According to PET-MAD (a learned potential), a Σ7 twist (0001) grain boundary in Ru with C for its roomy atom and S for its tight atom has a segregation energy per defect of -0.573 eV and an excess volume of 0.656 Å. According to r²SCAN (VASP, relaxed), As migration along Se–O–Si⁴⁺ (Se on a Si³⁺ site) at the Si(110)/SiO2 interface (model A, across bridge 6, Si–O–Si angle 131°) has an energy change in the hop of -0.723 eV and a migration barrier of 0 eV.